First-principles data

r²SCAN+rVV10 run on VGa2CoTe6 in P2/m finished: energy above competing phases = 24 meV/atom, cohesive energy = 3.47 eV/atom, states at Fermi level = 0.23 per eV per atom
DFT-r2SCAN run on Ga2Mo4Ti in Pmm2 finished: energy above competing phases = 3 meV/atom
r²SCAN+rVV10 run on InAl4As5 in C2 finished: energy above competing phases = 5 meV/atom
r²SCAN+rVV10 run on Zr2AlSb2 in P1 finished: energy above competing phases = 38 meV/atom, cohesive energy = 4.95 eV/atom, states at Fermi level = 0.38 per eV per atom